Q: What does RPBE-D3//r2SCAN+rVV10 give for pyridine adsorbed on α-cristobalite SiO2(101) with 4.9 F per nm² (coverage 0.61 per nm², intact) (remark: not checked against measurements)?
A: The energy of adsorption, negative when adsorption is favorable is -0.43 eV.